First-principles data

amorphous InGaZnO4 quenched at 270 K/ps, O atom (bonded to 2 In and 1 Ga at 1.91 to 2.10 Å), quenched structure 4, no defects | r2SCAN with semicore states (remark: such values missed their lab check; a learned potential made the glass) | oxygen-17 quadrupolar coupling C_Q: 4.90 MHz